Q: What does hybrid DFT (HSE06) give for amorphous InGaZnO4 (cooled at 3 K/ps) (remark: a learned potential made the glass; not checked against measurements)?
A: The mean electron effective mass is 0.260 m_e.